Simulation summary

DFT (r2SCAN) run on Y5NiTe4 (I4/m) finished: computed VBM–CBM gap = 0.00 eV
hybrid DFT (HSE06) run on UO2Cl, free-standing 2D crystal finished: net magnetization = 0.25 μ_B/atom
MS1 run on Ni5SnAs2, film, in (001) orientation,, ~11 Å thick, indexed on the ordered crystal's axes, outermost As replaced by P finished: computed VBM–CBM gap = 0.00 eV
BLYP run on LaIrGa3 (I4mm), (100) surface, 8.6 Å film (remark: doubtful) finished: D(E) averaged from about 0.2 eV below to about 0.2 eV above EF = 0.546 states/eV per atom